First-principles data

the reaction TiCp2* → Ti(Cp)* + (Cp)* on Si-terminated TiSi(210) (axes b < c < a) by rev-vdW-DF2 (remark: this method missed its lab check; the surface itself rearranges; DFT didn't follow the whole path) -> activation barrier from the adsorbed reactant 0.75 eV
Al(CH3)3I* → Al(CH3)3* + I* on D0₂₃-ZrAl3(110), Al-terminated by r²SCAN+rVV10//rev-vdW-DF2 (remark: the same calculation in rev-vdW-DF2 missed its lab check; an adsorbate has partly split; only an estimate, as no saddle converged) -> activation barrier from the adsorbed reactant 0.15 eV